Calculated properties

At the rev-vdW-DF2 level, the formation of HCN* and H* from CHNH* on the Mo/N-terminated β-Mo2N(001) slab shows a breaking N-H bond distance at the TS of 1.56 Å, a magnitude of the imaginary vibrational wavenumber at the saddle point, slab kept rigid of 1079 1/cm, a net Bader charge of the adsorbate at the transition state of -1.15 e and a zero-point vibrational energy correction to the forward reaction barrier of -0.18 eV.